DFT results

| Crystal | System | Functional | Remark | Result |
|---|---|---|---|---|
| substitutional As on one Si site 0.5 Å below the Si-terminated (112) surface of tetragonal MoSi2 | - | rev-vdW-DF2 | this method missed its lab check on pure metals | substitution energy of As for Si (As referenced to gas-phase AsH3 minus 3/2 H2, Si to solid Si) -1.13 eV; energy of the impurity at this site relative to the same kind of site 4.4 Å deep (negative means more stable here) -0.91 eV |
| Mo in place of one Si atom 1.4 Å below the Si-terminated NiSi2(111) surface | - | BEEF-vdW on rescaled rev-vdW-DF2 geometries | the same calculation in rev-vdW-DF2 missed its lab check on pure metals | ΔE_sub (Mo from Mo(s), Si to Si(s)) 1.28 eV; energy of the impurity at this site relative to the same kind of site 4.6 Å deep (negative means more stable here) 0.69 eV |
| O in place of one Si atom in the top plane of the Ru/Si-terminated CsCl-type RuSi(110) surface | O shifts off the site during geometry optimization | BEEF-vdW on rescaled rev-vdW-DF2 geometries | the same calculation in rev-vdW-DF2 missed its lab check on pure metals; metastable, as the impurity lies lower away from the site | incorporation energy of O in place of Si (vs. gaseous H2O less H2 for O, crystalline Si for the removed atom) 1.98 eV; energy of the impurity at this site relative to the same kind of site 4.2 Å deep (negative means more stable here) -1.64 eV |
| Ti in place of one Ru atom 2.1 Å below the Ru(0001) surface | - | BEEF-vdW on rescaled rev-vdW-DF2 geometries | the same calculation in rev-vdW-DF2 missed its lab check on pure metals | ΔE_sub (Ti from Ti(s), Ru to Ru(s)) -1.52 eV; energy of the impurity at this site relative to the same kind of site 4.2 Å deep (negative means more stable here) -0.54 eV |
| amorphous TiN with one Ti atom replaced by Mg | site average | r²SCAN | not checked against measurements; a learned potential made the glass | E_sub (vs. bulk Mg and bulk Ti) 1.32 eV |
| amorphous TaC with one Ta atom replaced by Ag | site average | PBEsol on r²SCAN geometries | not checked against measurements; a learned potential made the glass | E_sub (vs. bulk Ag and bulk Ta) 3.44 eV |
| W in place of one Si atom 1.9 Å below the Si-terminated PtSi(011) surface | axes b < a < c | rev-vdW-DF2 | this method missed its lab check on pure metals | ΔE_sub (W from W(s), Si to Si(s)) 3.10 eV; energy of the impurity at this site relative to the same kind of site 5.1 Å deep (negative means more stable here) -0.47 eV |
| substitutional Hf at a site 2.2 Å below the Nb(110) surface | - | rev-vdW-DF2 | this method missed its lab check on pure metals | ΔE_sub (Hf from Hf(s), Nb to Nb(s)) 0.23 eV; energy of the impurity at this site relative to the same kind of site 4.6 Å deep (negative means more stable here) 0.01 eV |
| Ru in place of one Al atom 4.4 Å below the Al/Ir-terminated IrAl(110) surface | - | rev-vdW-DF2 | this method missed its lab check on pure metals | ΔE_sub (Ru from Ru(s), Al to Al(s)) 4.08 eV |
| Ti-doped Pt(111) (one substitutional Ti in the topmost layer) | - | r²SCAN+rVV10 on rescaled rev-vdW-DF2 geometries | the same calculation in rev-vdW-DF2 missed its lab check on pure metals | ΔE_sub (Ti from Ti(s), Pt to Pt(s)) -3.32 eV; energy of the impurity at this site relative to the same kind of site 4.6 Å deep (negative means more stable here) 0.97 eV |
| one In-for-Si substitution 6.1 Å deep in CoSi2(111) with Si termination | - | rev-vdW-DF2 | this method missed its lab check on pure metals; the thin clean slab is slightly more stable with its upper planes slid | substitution energy of In for Si (In referenced to gas-phase InH3 minus 3/2 H2, Si to solid Si) -0.14 eV |
| Ni/Si-terminated NiSi(111) with one Ni atom 0.3 Å below the surface replaced by S | unit cell with b < a < c, S leaves the site during geometry optimization | rev-vdW-DF2 | this method missed its lab check on pure metals | substitutional formation energy (S from H2S(g) − H2(g), Ni to ferromagnetic solid Ni) -0.22 eV; energy of the impurity at this site relative to the same kind of site 4.0 Å deep (negative means more stable here) -3.02 eV |
| C in place of one Ru atom 1.3 Å below the Al-terminated RuAl(100) surface | C relaxes off the site | RPBE on rescaled rev-vdW-DF2 geometries | the same calculation in rev-vdW-DF2 missed its lab check on pure metals | ΔE_sub for C replacing Ru, with μ(C) = E(CH4, gas) − 2 E(H2, gas) and μ(Ru) = E(solid Ru) per atom 4.22 eV; energy of the impurity at this site relative to the same kind of site 4.3 Å deep (negative means more stable here) 0.06 eV |
| substitutional Ga at a site 3.9 Å below the Pd(100) surface | - | BEEF-vdW on rescaled rev-vdW-DF2 geometries | the same calculation in rev-vdW-DF2 missed its lab check on pure metals | substitution energy of Ga for Pd (Ga referenced to gas-phase GaH3 minus 3/2 H2, Pd to solid Pd) -3.43 eV |
| one B atom filling a single Rh vacancy 2.3 Å beneath the Al/Rh-terminated (110) facet of RhAl | B shifts off the site during geometry optimization | rev-vdW-DF2 | this method missed its lab check on pure metals | substitution energy of B for Rh (B referenced to gas-phase BH3 minus 3/2 H2, Rh to solid Rh) 2.26 eV; energy of the impurity at this site relative to the same kind of site 4.3 Å deep (negative means more stable here) -1.14 eV |
| N-doped Cu(110) (one substitutional N in the topmost layer) | N shifts off the site during geometry optimization | rev-vdW-DF2 | this method missed its lab check on pure metals | substitution energy of N for Cu (N referenced to gas-phase NH3 minus 3/2 H2, Cu to solid Cu) 2.31 eV; energy of the impurity at this site relative to the same kind of site 3.7 Å deep (negative means more stable here) -1.18 eV |
| single Ti impurity on a subsurface Ni site 3.4 Å deep in ferromagnetic Ni(100) | - | rev-vdW-DF2 | this method missed its lab check on pure metals | Ti-on-Ni substitutional formation energy E_form with chemical potentials from the elemental solids (Ni ferromagnetic) -1.56 eV; energy of the impurity at this site relative to the same kind of site 5.2 Å deep (negative means more stable here) 0.02 eV |
| Sn in place of one Mo atom 4.0 Å below the stepped Mo(321) surface | - | r²SCAN+rVV10 on rescaled rev-vdW-DF2 geometries | the same calculation in rev-vdW-DF2 missed its lab check on pure metals | energy change on replacing one molybdenum atom with tin (source: solid α-tin, sink: solid molybdenum) 0.61 eV |
| Si in place of one Rh atom 1.2 Å below the Rh(110) surface | - | rev-vdW-DF2 | this method missed its lab check on pure metals | ΔE_sub (Si from Si(s), Rh to Rh(s)) -1.72 eV; energy of the impurity at this site relative to the same kind of site 5.2 Å deep (negative means more stable here) -0.40 eV |
| one aluminum atom incorporated on the iridium sublattice of IrSi at 3.5 Å below the silicon-terminated (011) face | indices refer to a cell with b < a < c | BEEF-vdW on rescaled rev-vdW-DF2 geometries | the same calculation in rev-vdW-DF2 missed its lab check on pure metals; a whole plane shifted sideways, so it may depend on the slab's size | ΔE_sub (Al from Al(s), Ir to Ir(s)) 0.47 eV |
| Ga in place of one Si atom in the top plane of the Si-terminated MnP-type RhSi(011) surface | indices refer to a cell with b < a < c | RPBE on rescaled rev-vdW-DF2 geometries | the same calculation in rev-vdW-DF2 missed its lab check on pure metals | substitution energy of Ga for Si (Ga referenced to gas-phase GaH3 minus 3/2 H2, Si to solid Si) -1.00 eV; energy of the impurity at this site relative to the same kind of site 4.2 Å deep (negative means more stable here) -0.59 eV |
| single P impurity on a subsurface Co site 4.0 Å deep in ferromagnetic Co(0001) | - | BEEF-vdW on rescaled rev-vdW-DF2 geometries | the same calculation in rev-vdW-DF2 missed its lab check on pure metals | energy to replace one cobalt atom with phosphorus, referred to gaseous PH3 less 3/2 H2 and to ferromagnetic solid cobalt -0.62 eV |
| Sb in place of one Ta atom 0.8 Å below the Si-terminated TaSi2(10-12) surface | Sb relaxes off the site | rev-vdW-DF2 | this method missed its lab check on pure metals; metastable, as the impurity lies lower away from the site | substitution energy of Sb for Ta (Sb referenced to gas-phase SbH3 minus 3/2 H2, Ta to solid Ta) 0.28 eV |
| substitutional Cu on one Si site 2.5 Å below the Si-terminated (112) surface of tetragonal WSi2 | - | BEEF-vdW on rescaled rev-vdW-DF2 geometries | the same calculation in rev-vdW-DF2 missed its lab check on pure metals | ΔE_sub (Cu from Cu(s), Si to Si(s)) 1.31 eV; energy of the impurity at this site relative to the same kind of site 4.4 Å deep (negative means more stable here) -0.29 eV |
| Al/Ni-terminated NiAl(110) with one Al atom 2.1 Å below the surface replaced by Pd | - | rev-vdW-DF2 | this method missed its lab check on pure metals | ΔE_sub (Pd from Pd(s), Al to Al(s)) 1.00 eV; energy of the impurity at this site relative to the same kind of site 4.2 Å deep (negative means more stable here) 0.21 eV |
| Al_Ni substitutional defect in the first atomic layer of the Ni-terminated δ-Ni2Si(100) surface | indices refer to a cell with b < a < c | BEEF-vdW on rescaled rev-vdW-DF2 geometries | the same calculation in rev-vdW-DF2 missed its lab check on pure metals; the clean slab may be magnetic | Al-on-Ni substitutional formation energy E_form with chemical potentials from the elemental solids (Ni ferromagnetic) -0.19 eV |
| Al/Sc-terminated Al3Sc(111) with one Al atom 2.5 Å below the surface replaced by I | - | RPBE on rescaled rev-vdW-DF2 geometries | the same calculation in rev-vdW-DF2 missed its lab check on pure metals; metastable, as the impurity lies over 1 eV lower away from the site | I_Al defect formation energy with chemical potentials fixed by gas-phase HI minus ½ H2 for I and the elemental solid for Al 2.19 eV; energy of the impurity at this site relative to the same kind of site 4.9 Å deep (negative means more stable here) -0.39 eV |
| Co/Si-terminated CoSi(100) with one Co atom 0.1 Å below the surface replaced by Ag | - | r²SCAN+rVV10 on rescaled rev-vdW-DF2 geometries | the same calculation in rev-vdW-DF2 missed its lab check on pure metals; the slab may have a lower magnetic state; the clean slab may be magnetic | Ag-on-Co substitutional formation energy E_form with chemical potentials from the elemental solids (Co ferromagnetic) 0.61 eV |
| substitutional N at a site 4.5 Å below the Ti(0001) surface | N shifts off the site during geometry optimization | r²SCAN+rVV10 on rescaled rev-vdW-DF2 geometries | the same calculation in rev-vdW-DF2 missed its lab check on pure metals; magnetic, but relaxed without spin | substitution energy of N for Ti (N referenced to gas-phase NH3 minus 3/2 H2, Ti to solid Ti) -0.48 eV |
| Ni in place of one Al atom 4.0 Å below the Al-terminated Al3Ti(110) surface | Ni relaxes off the site | RPBE on rescaled rev-vdW-DF2 geometries | the same calculation in rev-vdW-DF2 missed its lab check on pure metals | substitutional incorporation energy of Ni from its ferromagnetic elemental solid, with the displaced Al placed in solid Al 0.86 eV |
| amorphous Ta50N32O18 with one Ta atom replaced by Ti | site average | r²SCAN | not checked against measurements; a learned potential made the glass | E_sub (vs. bulk Ti and bulk Ta) -1.24 eV |
| Na on Ta's site in amorphous Ta4N5 | mean over sites | r²SCAN | not checked against measurements; a learned potential made the glass | E_sub (vs. bulk Na and bulk Ta) 0.96 eV |